First-principles data

With DFT (PBEsol), we obtain for Al2SSe2 (space group Cm) a transverse speed of sound in a polycrystal of 2.407 km/s and an elastic Debye temperature of 277.9 K.

With HLE17, we obtain for Ti₄GaGe (space group No. 187) (in the Ti₄GaSn lattice) a density of states within about 0.2 eV of the Fermi level of 1.070 states/eV per atom.

With DFT-LDA, we obtain for Sb₃GaPAs₃ (space group No. 160) (in the In₃GaPAs₃ lattice) a calculated band gap of 0.00 eV.

With vdW-DF2, we obtain for Cd2Sn3O8 (space group C2/m) (at 6 GPa) a volume of 14.4 Å³/atom.

With DFT (PBEsol), we obtain for SrPdGa3 (space group I4mm) (on the lattice of SrPdAl3) a density of states within about 0.2 eV of the Fermi level of 0.433 states/eV per atom, a Drude plasma energy (mean over directions) of 5.718 eV, a Drude plasma energy (in the basal plane) of 5.959 eV, a Drude plasma energy (along c) of 5.201 eV, a resistivity times mean free path, ρλ (mean over directions) of 11.96 10⁻¹⁶ Ω m² and a resistivity times mean free path, ρλ (in the basal plane) of 10.76 10⁻¹⁶ Ω m².

Calculations on Pb4ZnS3Se2 (space group R3m) with HSE03+SOC yield a calculated band gap of 0.78 eV.

Calculations on CaNi₃Al₂ (space group No. 191) (external pressure of 8 GPa) with DFT-LDA yield a lowest optical phonon at the zone centre (negative if imaginary) of -25.41 cm⁻¹.

With r2SCAN meta-GGA, we obtain for CoCu₂In₂ (space group No. 156) (remark: doubtful) a magnetic moment of 0.29 μB/atom.

Calculations on MgZrIrIn (space group No. 216) (+3% [110] uniaxial strain, lateral dimensions fixed) with HISS yield a calculated smallest direct gap of 1.848 eV.

Calculations on CaFI (space group No. 129) with r2SCAN meta-GGA yield a density of 4.136 g/cm³, a mean distance to the nearest neighbour of 2.675 Å, a lattice constant a of 4.014 Å, a lattice constant c of 9.269 Å and a mean distance from the Ca site to its 4 nearest neighbours of 2.371 Å.

With HSE06 hybrid DFT, we obtain for V₆N (space group No. 162) (in the Ti₆N lattice) a density of states within about 0.2 eV of the Fermi level of 0.909 states/eV per atom.

With MACE-MPA-0 (machine-learned potential), we obtain for MnRhPtAl (space group No. 216) (in the MnCoPtAl lattice) (remark: without LO-TO splitting) a highest zone-center phonon of 314 cm-1.

With DFT (PBEsol), we obtain for BaGe₂Sn₃ (space group No. 191) a formation energy of -0.21 eV/atom.

Calculations on Ba₂LaTaO₆ (space group No. 12) (under biaxial strain of -2% in the (001) plane) with r2SCAN meta-GGA yield a longest distance from O to its first shell of neighbours of 2.001 Å and a strain normal to the (001) plane of 2.070 %.

Calculations on In4Al2NSb3As2 (space group Pm) with HSE06 hybrid DFT yield a volume of 26.9 Å³/atom.

With AM05, we obtain for W2Al2S3O5 (space group P1) a formation energy of -1.50 eV/atom.

Calculations on ordered CdS₀.₅Te₀.₅ (space group No. 115) (under uniaxial strain of +3.6% in the [100] direction) with r2SCAN meta-GGA yield a calculated band gap of 0.88 eV.

With DFT (PBEsol), we obtain for Sc2HfAu (space group P4/mmm) a density of states within about 0.2 eV of the Fermi level of 1.111 states/eV per atom, a mean Fermi velocity of 2.803 10⁵ m/s, a shear modulus (Hill average) of 35.23 GPa, a Young's modulus (Hill average) of 93.64 GPa, an elastic constant C11 of 157.6 GPa and an elastic constant C12 of 47.95 GPa.

Calculations on ordered Al₀.₅Ga₀.₅N (space group No. 26) with DFT (PBEsol) yield a mean lattice thermal conductivity at 300 K of 126.8 W/(m K) and a mean lattice thermal conductivity at 300 K with a single isotope of each element of 133.6 W/(m K).

With BLYP, we obtain for LiHfCu₄ (space group No. 216) (remark: without LO-TO splitting) a highest zone-center phonon of 382 cm-1.

Calculations on RhCu2Zn4 (space group I4/mmm) with DFT (PBEsol) yield a resistivity at 300 K of 16.8 μΩ cm.

Calculations on TiSi₂C₃ (space group No. 186) (under uniaxial strain of +2% in the [0001] direction) with GLLB-SC yield a calculated band gap of 1.74 eV.

Calculations on HfCo₂Au (space group No. 123) with DFT (PBEsol) yield a lowest optical phonon at the zone centre (negative if imaginary) of 110.6 cm⁻¹.

With DFT (PBEsol), we obtain for NaHgBiBr3Cl3 (space group P1) a bulk modulus of 10 GPa.

With DFT (PBEsol), we obtain for BaGeAs₂O₈ (space group No. 12) (under biaxial strain of +0.5% in the (001) plane) a calculated band gap of 2.97 eV.

Calculations on LaZr₂N₃ (space group No. 139) with r2SCAN meta-GGA yield a density of states within about 0.2 eV of the Fermi level of 0.272 states/eV per atom, a Drude plasma energy (mean over directions) of 5.326 eV, a Drude plasma energy (in the basal plane) of 5.538 eV, a Drude plasma energy (along c) of 4.876 eV, a resistivity times mean free path, ρλ (mean over directions) of 13.36 10⁻¹⁶ Ω m² and a resistivity times mean free path, ρλ (in the basal plane) of 13.06 10⁻¹⁶ Ω m².

With HSE06 hybrid DFT, we obtain for Ir₂AsPO₈ (space group No. 44) a calculated band gap of 1.21 eV.

When unstrained MoS2 (P63/mmc) is measured, the thermal conductivity is 50 W/(m K) (multilayer, approximate), the thermal conductivity is 50 W/(m K) (in the basal plane, bulk) and the thermal conductivity is 4 W/(m K) (along c, bulk). Calculations on 3R-MoS2 (space group R3m) (+2% uniaxial strain along [0001]) with PET-OMat-S+D3(BJ) (machine-learned potential) yield a mean lattice thermal conductivity at 300 K of 64.26 W/(m K), a lattice thermal conductivity across the c axis at 300 K of 95.54 W/(m K), a lattice thermal conductivity along the c axis at 300 K of 1.690 W/(m K) and a mean lattice thermal conductivity at 300 K with a single isotope of each element of 76.60 W/(m K).

With r2SCAN meta-GGA, we obtain for V₂Ru₃Cu (space group No. 123) a calculated band gap of 0.00 eV.

Calculations on Cu₂CdGeS₂Se₂ (space group No. 42) (under biaxial strain of -1.2% in the (001) plane) with CAM-B3LYP (remark: without LO-TO splitting) yield a highest zone-center phonon of 372 cm-1.

With r2SCAN meta-GGA, we obtain for PbTa₂O₆ (lead metatantalate) (space group No. 123) (under uniaxial strain of +0.75% in the [001] direction) a lowest optical phonon at the zone centre (negative if imaginary) of -54.14 cm⁻¹, a mean electronic relative permittivity of 5.478, a long-wavelength refractive index (mean over directions) of 2.341 and a birefringence (extraordinary less ordinary index) of -0.068.

With MACE-MPA-0 (machine-learned potential), we obtain for HfZr₂SiO₈ (space group No. 111) a lowest optical phonon at the zone centre (negative if imaginary) of 79.04 cm⁻¹.